Q: What does a test of r2SCAN's magnetic order (no splitting calculated) give for orthorhombic Sr$_2$RuO$_5$ (space group No. 62) (remark: not an altermagnet)?
A: The HSE06 mean altermagnetic band splitting is 0.000 eV.

Task: estimate the r²SCAN result for trigonal Sr$_3$AuPO$_2$ (space group No. 147).
Answer: net magnetization 0.00 μB/atom

Q: What does r²SCAN give for triclinic Ru$_3$O$_4$ (space group No. 2)?
A: The formation energy per atom is -0.96 eV/atom.

Q: What does r2SCAN+rVV10 give for orthorhombic AgBSe$_2$ (space group No. 33)?
A: The formation energy per atom is -0.11 eV/atom.

Q: What does r²SCAN give for Ga5RuO4 (space group P4/mmm)?
A: The maximum local magnetic moment is 0.62 μB, the saturation magnetization is 0.00 T and the energy gain of the FM state over the most stable alternative spin configuration is -12 meV per magnetic atom.

Task: estimate the PBEsol result for orthorhombic Li$_2$NiN (space group No. 63).
Answer: net magnetization 0.00 μB/atom

Q: What does r²SCAN give for Cs2Cu2TiTe4 (space group C222)?
A: The net magnetization is 0.00 μB/atom.

Q: What does r2SCAN+rVV10 give for trigonal CuTi$_2$SbO$_6$ (space group No. 157)?
A: The average volume per atom is 14.0 Å³ per atom.

Task: estimate the PBEsol result for the (114) facet of tetragonal CrRu$_4$Ga$_3$ (space group No. 139).
Answer: work function Φ 4.81 eV

Q: What does r²SCAN give for tetragonal V$_2$RuRhAs$_2$ (space group No. 115)?
A: The formation energy per atom is -0.47 eV/atom.

Task: estimate the r2SCAN+rVV10 result for Pt3CTe (space group P2/m).
Answer: formation energy per atom -0.07 eV/atom

Q: What does PBEsol give for VMo2MnB8 (space group R3m)?
A: The G is 224 GPa and the Young's modulus E is 538 GPa.

Task: estimate the r2SCAN+rVV10 result for monoclinic Ru$_4$Si$_5$O$_{20}$ (space group No. 5).
Answer: maximum local magnetic moment 1.10 μB and saturation magnetization 0.00 T

Task: estimate the the RPA on the volume (on r2SCAN's orbitals) result for orthorhombic Re$_2$Ru$_3$Ir$_7$ (space group No. 38).
Answer: V$_{RPA}$ 14.13 Å³ per atom

Task: estimate the r²SCAN result for monoclinic AgZrO$_3$ (space group No. 4).
Answer: formation energy per atom -2.28 eV/atom

Task: estimate the r²SCAN result for Ag3Ge2 (space group P-6m2).
Answer: formation energy per atom 0.21 eV/atom

Q: What does r²SCAN give for monoclinic LiMnMoO$_4$F (space group No. 15)?
A: The calculated VBM–CBM gap is 2.25 eV.

Q: What does r²SCAN give for Zr3C (space group P3m1)?
A: The formation energy per atom is -0.54 eV/atom.

Q: What does r2SCAN+rVV10 give for monoclinic TiSnO$_4$ (space group No. 14)?
A: The net magnetization is 0.00 μB/atom.

Task: estimate the r²SCAN result for GeTaO4 (space group Imma).
Answer: net magnetization 0.00 μB/atom

Task: estimate the r²SCAN result for rhombohedral MnCuP (space group No. 166).
Answer: G 43 GPa and Young's modulus E 112 GPa

Task: estimate the r2SCAN+rVV10 result for AuInTe2 (space group P42/mbc).
Answer: formation energy per atom -0.21 eV/atom

Task: estimate the r2SCAN+rVV10 result for tetragonal Cr$_4$Pd (space group No. 139).
Answer: maximum local magnetic moment 2.95 μB, saturation magnetization 0.00 T and absolute spin polarisation at the Fermi level 0.00 %

As measured, FeAl (Pm-3m) has a density of 5.56 g/cm³.
Task: estimate the r²SCAN result for tetragonal FeAl (iron monoaluminide) (space group No. 123).
Answer: D$_{calc}$ 5.44 g cm⁻³, crystal binding energy relative to isolated atoms 4.33 eV/atom and density of states at the Fermi energy 0.501 per eV per atom